Ta₂VFe [P4/mmm], (110) surface, 4.3 Å film by HSE06 => net magnetic moment 0.75 μB/atom
Pb₂FeBiO₆ [C2/m], (010) surface, 8.5 Å film by r²SCAN+rVV10 (remark: not the ground state) => net magnetic moment 0.37 μB/atom
PtCoGe, slab cut parallel to the (010) plane, about 9 Å thick (on the ordered crystal's own axes), with Ni for the outermost Co by r²SCAN => net magnetic moment 0.25 μB/atom
Fe4GaAl5 [P4/mmm], (110) surface, 6.2 Å film by HSE06 => net magnetic moment 0.93 μB/atom